Simulation summary

Co5Ga in C2/m, no. 12, (010) face, outermost layer a half-occupied layer of CoGa, subsurface 2 Co by r2SCAN => direction-averaged surface stress (tensile positive) 2.6 N/m
CuMnCrO4 in Imma, no. 74, (011) face, outermost layer a half-occupied layer of Mn, subsurface Cu by r2SCAN => direction-averaged surface stress (tensile positive) -1.0 N/m
ScPdSi in Pnma, no. 62, (100) face, outermost layer Sc, subsurface Pd by r2SCAN => direction-averaged surface stress (tensile positive) 0.2 N/m
Ca5MoN5 in Pbcm, (001) surface, ending in half a plane of Ca over N, Ca2MoN3, N and 3 Ca by r2SCAN => direction-averaged surface stress (tensile positive) 0.5 N/m
ZnTiN2 in P3m1, (11-20) surface, ending in ZnTiN2 over ZnTiN2 by r2SCAN => direction-averaged surface stress (tensile positive) 0.8 N/m
NbCo2B in P21/c, no. 14, (001) face, outermost layer Nb, subsurface B by r2SCAN => direction-averaged surface stress (tensile positive) 3.1 N/m
SrAgVO4 in P21/m, no. 11, (101) face, outermost layer O, subsurface 3 O by r2SCAN => direction-averaged surface stress (tensile positive) 0.3 N/m
MnPt7 in Fm-3m, no. 225, (110) face, outermost layer a half-occupied layer of Pt, subsurface MnPt3 by r2SCAN => direction-averaged surface stress (tensile positive) 2.9 N/m
Zr2Te in C2/m, (20-1) surface, ending in Te over Zr and Zr by r2SCAN+rVV10 => direction-averaged surface stress (tensile positive) 0.4 N/m
SnSiS3 in P21/c, no. 14, (010) face, outermost layer S, subsurface Sn by r2SCAN+rVV10 => direction-averaged surface stress (tensile positive) 0.1 N/m
Ti2Se9 in P-1, (01-1) surface, ending in 3 Se over Se by r2SCAN+rVV10 => direction-averaged surface stress (tensile positive) 0.1 N/m
C24H32CuN4O6 in P-1, no. 2, (011) face, outermost layer H (out of 3 H), subsurface 2 H (out of 3 H) and 2 H by r2SCAN+rVV10 => direction-averaged surface stress (tensile positive) 0.2 N/m
Ba3Al2As4 in Pnma, no. 62, (001) face, outermost layer As, subsurface 2 Al by r2SCAN+rVV10 => direction-averaged surface stress (tensile positive) -0.3 N/m
Y2Rh2In3 in C2/m, (001) surface, ending in In over Y by r2SCAN => direction-averaged surface stress (tensile positive) 1.0 N/m
CePd2As2 in I4/mmm, no. 139, (101) face, outermost layer As, subsurface Pd by r2SCAN => direction-averaged surface stress (tensile positive) 1.0 N/m
Fe3Pd4 in C2/m, no. 12, (31-1) face, outermost layer Fe3Pd4, subsurface Fe3Pd4 by r2SCAN => direction-averaged surface stress (tensile positive) 1.8 N/m